First-principles data

r2SCAN+SOC run on CaZnBiSb (I4/mmm, #139) (remark: doubtful: it includes the strain energy of another functional's geometry) finished: formation energy = -0.53 eV per atom